Calculations on a random solid solution of (Ba0.357Sr0.643)2In2O5 (Ima2) with hybrid DFT (HSE06) yield a calculated band gap in the presence of spin-orbit coupling of 2.28 eV, a calculated min. direct gap of 2.28 eV and a calculated band gap bowing parameter of -0.10 eV.
Calculations on a nitrogen atom occupying a selenium lattice site (NSe) in orthorhombic Ag2CdSnSe2S2 (Fmm2) (growth conditions giving the lowest defect formation energy) with r2SCAN+rVV10 with HSE06 band edges yield a formation energy for E_F in the middle of the band gap of 3.53 eV.
Calculations on a fluorine atom occupying a sulfur lattice site (FS) in stibnite Sb2S3 (Pnma) (Wyckoff 4c, x = 0.38, y = 0.25, z = 0.56) with r2SCAN+rVV10 with HSE06 band edges (remark: further charges may be stable) yield a (-/+) CTL above the VBM of 1.33 eV and a (-/+) CTL below the CBM of 0.49 eV.
With hybrid DFT (HSE06), we obtain for the (110) surface of Y3VO7 (C2221) (ending in O over O and O, from the bulk band edges) a conduction band minimum below the vacuum level of 4.28 eV.